Simulation summary

crystal & symmetry & case & functional & remark & result & measured \\
\hline
Ca4PSbO & I4mm & - & RPBE & - & computed band gap 1.2 eV & - \\
NiWO4 & P2/c & -3.6% uniaxial strain along [001], other dimensions held & mBJ & - & magnetic moment 0.3 μB per atom & - \\
Pb3Ti2SnO9 & P4/mmm & at 3 GPa & r2SCAN & - & computed smallest direct gap 2.103 eV & - \\
YSc2AlN4 & I-4m2 & -1.5% biaxial strain in the (001) plane & PBEsol & - & strain normal to the (001) plane 0.869 % & - \\
ScLuO3 & R-3c & on the lattice of YLuO3 & vdW-DF2 & - & hole mass (harmonic mean over directions) 0.816 m_e & - \\
ZrO2 & Pca21 & - & PBEsol & - & formation energy -3.5 eV per atom & ZrO2 (phase not stated): formation enthalpy = -1098.2 kJ/mol \\
Ge2HfTiO6 & Fm-3m & on the lattice of Sn2HfTiO6 & HSE06 & - & computed smallest direct gap 2.783 eV & - \\
CsGeVO4 & Pnma & - & r2SCAN & - & largest spin moment on one atom 1.810 μB & - \\
Ge5Si3 & Cm & -2% uniaxial strain along [010] & PBE & - & longest distance from Si to its first shell of neighbours 2.455 Å & - \\
Ta2RuN3 & P-6 & - & PET-OMat-S (machine-learned potential) & - & formation energy -0.4 eV per atom & - \\
K2TaNbO6 & R3m & - & revPBE & - & electron effective mass 0.48 electron masses & - \\
SnSSe & Cc & -1.6% uniaxial strain along [010] & GLLB-SC & doubtful & hole mass (harmonic mean over directions) 0.657 m_e & - \\
Sc5AlN6 & P31m & - & PET-OMAD-S (machine-learned potential) & - & volume 13 Å³ per atom & - \\
Cu2AlGaO4 & P312 & - & MACE-MPA-0 (machine-learned potential) & - & volume 11 Å³ per atom & - \\
TiNbRu4Al2 & P4/mmm & -2% biaxial strain in the (001) plane & LAK & - & density of states within about 0.2 eV of the Fermi level 0.549 states/eV per atom & - \\
Al4PAs3 & P-43m & +2% uniaxial strain along [001] & PET-OMat-S (machine-learned potential) & - & energy relative to the unstrained cell 2.282 meV/atom; uniaxial stress, positive in tension 1.610 GPa & - \\